Computed values

NaPSeTe (space group P3m1), P = 1.5 GPa; rSCAN; volume 30.2 Å³/atom
OsFe₂Pt (space group P4/mmm); AM05 (remark: doubtful: it includes the strain energy of another functional's geometry); formation energy 0.05 eV/atom
Au2CuSn (space group P-6m2); DFT-PBEsol; density of states within about 0.2 eV of the Fermi level 0.347 states/eV per atom; mean Fermi velocity 9.422 10⁵ m/s
Ge₅Si₃ (space group P3m1), +3% equibiaxial strain in (0001), other strain components zero; GFN1-xTB (tight binding); energy relative to the unstrained cell 21.16 meV/atom; mean in-plane stress, positive in tension 4.374 GPa
W2MoO9 (space group Cmmm); PET-MAD-S 1.6 (machine-learned potential) (remark: without LO-TO splitting); highest zone-center phonon 929 cm-1
VHfTaC₃ (space group P3̄m1), P3̄m1 configuration, 0% heteroatomic pairs; PET-OMAD-S (machine-learned potential); volume 10.6 Å³/atom
ScSnSe₂I (space group I4̄m2); DFT-PBE (remark: doubtful); mean electronic relative permittivity 11.59; long-wavelength refractive index (mean over directions) 3.404
TaSbO₅ (space group I4mm), P = 10 GPa; DFT-PBEsol; calculated band gap 2.17 eV
ZrOSe (space group P4/nmm); DFT-PBE; volume 15.3 Å³/atom
Na₂HI (space group P4/mmm), P = 1 GPa; DFT-PBEsol; volume 23.6 Å³/atom
Li₂NbBiS₆ (space group R3̄); MACE-MPA-0 (machine-learned potential) (remark: doubtful: it relaxed to a cell whose proportions differ from the given one's by over 8%); formation energy -0.57 eV/atom
CsCl-type rubidium chloride, under uniaxial strain of +1.2% in the [110] direction; LDA (VWN); calculated band gap 4.66 eV [experiment: unstrained RbCl (Fm-3m): band gap = 8.29 eV]
TiSnSe₄, two-dimensional crystal, in the HfSnSe₄ lattice; vdW-DF2 (remark: doubtful); density of states within about 0.2 eV of the Fermi level 0.276 states/eV per atom
AlB₃P₄ (space group Imm2); DFT-PBE (remark: doubtful: the gap is so narrow that the bands may be crossed or inverted); calculated smallest direct gap 0.280 eV
Pb₂SnHfO₆ (space group P4/mmm), in the Pb₂SnTiO₆ lattice; DFT (LDA); mean distance to the nearest neighbour 2.132 Å; mean distance from the Hf site to its 6 nearest neighbours 1.986 Å
cubic barium metatitanate (space group Pm3̄m), -0.8% equibiaxial strain in (001); GW (G0W0@PBE); calculated band gap 3.03 eV [experiment: unstrained BaTiO3 (Pm-3m): band gap = 3.41 eV (thermal gap from high-temperature equilibrium conductivity (above 600 C), conductivity minimum vs PO2)]
TaS2, sheet, on the lattice of TaSe2; DFT (LDA); density of states within about 0.2 eV of the Fermi level 0.636 states/eV per atom
Pt₂BeGa (space group Fm3̄m); DFT-PBEsol; volume 13.1 Å³/atom
InAlPAs (space group R3m), -2% equibiaxial strain in (101̄0); DFT-PBEsol; strain normal to the (10-10) plane 1.546 %
BaAg₂TiSe₄ (space group I222), +2% equibiaxial strain in (001); DFT-PBEsol; energy relative to the unstrained cell 3.994 meV/atom; mean in-plane stress, positive in tension 1.276 GPa
IrNi (space group Cmmm); DFT-PBEsol; calculated band gap 0.00 eV
PbZrO₂Br₂ (space group P4mm); PET-OMat-S+D3(BJ) (machine-learned potential); volume 20.3 Å³/atom
ZrSiC₂ (space group P3m1); rSCAN (remark: doubtful); hole mass (harmonic mean over directions) 0.796 m_e
Mn₂SbCd (space group P6̄m2); DFT (r2SCAN); magnetic moment 2.00 μB/atom